Formula, Space group, System, Method, Remark, Enthalpy of formation [eV/atom]
Ag4TeO4S, P213, -, SevenNet-l3i5 (machine-learned potential), -, -0.67
FeCo2Ni, "P3m1, No. 156", -, SOGGA, doubtful: it includes the strain energy of another functional's geometry, 0.05
Cu5P2, Ibam, -, r²SCAN+D3(BJ)-ATM, -, -0.05
InAu3, "Fm-3m, No. 225", -, DFT-r2SCAN, -, -0.10
Mn5Ir, P-62m, -, DFT (LDA), doubtful: it includes the strain energy of another functional's geometry, -0.14
Ba2Se3, "Cmc21, No. 36", -, DFT (LDA), doubtful: it includes the strain energy of another functional's geometry, -1.77
vanadium diselenide, "R3m, No. 160", -, r²SCAN+D3(BJ), -, -0.84
RuFeP4, "P2/m, No. 10", -, DFT-HSE06, doubtful: it includes the strain energy of another functional's geometry, -0.54
TiMoS2Se2, "Pm, No. 6", -, MS0, doubtful: it includes the strain energy of another functional's geometry, -0.91
BaAu2F12, P-4m2, -, r²SCAN+D3(BJ), -, -1.68
HgAl2Te2Se2, "P1, No. 1", -, DFT (LDA), -, -0.52
NaLi3Ru4O8, "C2/m, No. 12", -, DFT-PBEsol, -, -1.24
TaNb3Ni2Si4, "Cm, No. 8", -, r²SCAN+rVV10, -, -0.76
MnNi3, "P63/mmc, No. 194", -, r²SCAN+rVV10, -, -0.19
ordered AlAs0.6Sb0.4, "Cm, No. 8", -, DFT-PBEsol, -, -0.28
Ag3O, "P-31m, No. 162", -, r²SCAN+D4, doubtful: it includes the strain energy of another functional's geometry, -0.14
WReSe4, -, sheet, DFT-PBEsol, -, -0.36
TaWCo3, Cc, -, PET-OMat-S (machine-learned potential), -, -0.06
SrPbCa2Zn2S6, "Amm2, No. 38", -, SevenNet-0 (machine-learned potential), -, -1.36
Heusler DyAg2In, -, -, DFT-PBEsol, -, -0.37
Be2Ge2PSb2As, "P1, No. 1", -, MACE-MPA-0+D3(BJ) (machine-learned potential), -, -0.03
Pd2AuZn, Fm-3m, -, r²SCAN+SOC, -, -0.35
ZrSe2Cl2, "C2/m, No. 12", "two-dimensional (2D) nanosheet, 1 layer", r²SCAN+D3(BJ), -, -1.51
LaRhAgGa2, P4/nmm, -, OFR2, doubtful: it includes the strain energy of another functional's geometry, -0.62
RbTlIn2Cl4, P2/m, -, PET-MAD-S 1.6 (machine-learned potential), -, -1.31
Ni5Ru3, "Amm2, No. 38", -, DFT-r2SCAN, -, 0.15
CaPt2GeSi, "P4/nmm, No. 129", -, rev-vdW-DF2, doubtful: it includes the strain energy of another functional's geometry, -0.83
In3As2Sb, "Cmc21, No. 36", -, SevenNet-0+D3(BJ) (machine-learned potential), -, -0.12
BaSr3Rh2H10, "Pmm2, No. 25", -, RPA@r²SCAN, -, -0.57
Ta11Ru, "Immm, No. 71", -, DFT-HSE06, doubtful: it includes the strain energy of another functional's geometry, -0.13
In3Bi3Te2Se4, "P1, No. 1", -, DFT-HSE06, -, -0.32
lead(IV) sulfide, "Pnnm, No. 58", -, DFT-PBEsol, -, -0.28